DFT results

We ran LDA on FeNiB (Fmmm) (under biaxial strain of -1% in the (010) plane) and found that its density of states within about 0.2 eV of the Fermi level is 0.781 states/eV per atom, its spin polarisation near the Fermi level is -22.16 % and its largest spin moment on one atom is 1.935 μB.
We ran LDA on HgGeO3 (R32) (12 GPa) (remark: doubtful) and found that its density of states within about 0.2 eV of the Fermi level is 0.022 states/eV per atom.
When AuTe2Cl (Cmcm) (1.5 GPa) is calculated with r2SCAN (remark: doubtful), the density of states within about 0.2 eV of the Fermi level is 0.070 states/eV per atom.
When HfZr2CN2 (P3m1) is calculated with r2SCAN, the density of states within about 0.2 eV of the Fermi level is 0.275 states/eV per atom.
We ran r2SCAN+rVV10 on Ge2BiGaTe5 (P3m1) (uniaxial [1-100] strain of +3%, laterally clamped) (remark: doubtful: the cells may differ in a second way, such as a distortion that only some of them made, so their differences needn't come from the stated change) and found that its density of states within about 0.2 eV of the Fermi level is 0.325 states/eV per atom and its energy relative to the unstrained cell is 2.295 meV/atom.
When Ag2AuSn (Pmm2) is calculated with r2SCAN, the density of states within about 0.2 eV of the Fermi level is 0.241 states/eV per atom.
When Zr2NbCN2 (P-3m1) is calculated with vdW-DF, the density of states within about 0.2 eV of the Fermi level is 0.332 states/eV per atom.
We ran PBEsol on BaTaS3 (P63/mmc) and found that its density of states within about 0.2 eV of the Fermi level is 0.288 states/eV per atom.
When Sr2HfMnO6 (P4/mmm) (10 GPa) is calculated with PBEsol (remark: not the ground state; doubtful), the density of states within about 0.2 eV of the Fermi level is 0.109 states/eV per atom and the spin polarisation near the Fermi level is 98.68 %.
When fluorite-type LuH2 (Fm-3m) is calculated with rev-vdW-DF2, the density of states within about 0.2 eV of the Fermi level is 0.194 states/eV per atom and the mean Fermi velocity is 7.150 10⁵ m/s.
When TaCrMoC3 (P3m1) (under biaxial strain of -1% in the (0001) plane) is calculated with PBEsol, the density of states within about 0.2 eV of the Fermi level is 0.479 states/eV per atom, the spin polarisation near the Fermi level is 3.20 % and the largest spin moment on one atom is 1.643 μB.
When Pt2Ru2GeSi3 (Pm) (under biaxial strain of +3% in the (001) plane) is calculated with PBE (remark: doubtful), the density of states within about 0.2 eV of the Fermi level is 0.207 states/eV per atom.
When AlB2-type NbB2 is calculated with optB88-vdW, the density of states within about 0.2 eV of the Fermi level is 0.348 states/eV per atom, the mean Fermi velocity is 8.030 10⁵ m/s, the Drude plasma energy (mean over directions) is 8.375 eV, the Drude plasma energy (in the basal plane) is 8.279 eV, the Drude plasma energy (along c) is 8.564 eV and the resistivity times mean free path, ρλ (mean over directions) is 6.034 10⁻¹⁶ Ω m².
We ran r2SCAN+SOC on PtSn4-type IrSn4 (under biaxial strain of +1.5% in the (001) plane) and found that its density of states within about 0.2 eV of the Fermi level is 0.360 states/eV per atom.
We ran PBE on PtCoSi (F-43m) and found that its density of states within about 0.2 eV of the Fermi level is 0.533 states/eV per atom and its mean Fermi velocity is 5.417 10⁵ m/s.
We ran LDA on Al3NSb2 (P3m1) and found that its density of states within about 0.2 eV of the Fermi level is 0.285 states/eV per atom.
When NiCu4 (C2/m) (+1.5% biaxial strain in the (001) plane) is calculated with WC, the density of states within about 0.2 eV of the Fermi level is 0.454 states/eV per atom, the energy relative to the unstrained cell is 2.881 meV/atom and the mean in-plane stress, positive in tension is 2.480 GPa.
When RuTaO4 (Cmmm) (15 GPa) is calculated with PBEsol, the density of states within about 0.2 eV of the Fermi level is 0.577 states/eV per atom.
We ran PBE on MgCdCo2O4 (Pm) (remark: not the ground state; doubtful) and found that its density of states within about 0.2 eV of the Fermi level is 0.180 states/eV per atom and its spin polarisation near the Fermi level is -87.78 %.
We ran revPBE on CsCl-type RuSi (Pm-3m) (same cell size and shape as RuAl) and found that its density of states within about 0.2 eV of the Fermi level is 0.158 states/eV per atom.
When PtMoSe4 (P3m1) is calculated with GFN1-xTB (tight binding) (remark: doubtful: it relaxed to a cell whose proportions differ from the given one's by over 8%), the density of states within about 0.2 eV of the Fermi level is 0.487 states/eV per atom.
We ran LDA on Mn3Al (Fm-3m) (remark: not the ground state) and found that its density of states within about 0.2 eV of the Fermi level is 1.336 states/eV per atom, its mean Fermi velocity is 1.848 10⁵ m/s and its largest spin moment on one atom is 0.908 μB.
When ordered VS0.5Se1.5 (P3m1) (under biaxial strain of +2% in the (0001) plane) is calculated with r2SCAN+rVV10, the density of states within about 0.2 eV of the Fermi level is 0.163 states/eV per atom, the spin polarisation near the Fermi level is -3.29 % and the largest spin moment on one atom is 1.100 μB.
When ThCu2Sn2 (P4/nmm) (-2% biaxial strain in the (001) plane) is calculated with r2SCAN, the density of states within about 0.2 eV of the Fermi level is 0.228 states/eV per atom, the energy relative to the unstrained cell is 7.006 meV/atom and the mean in-plane stress, positive in tension is -2.976 GPa.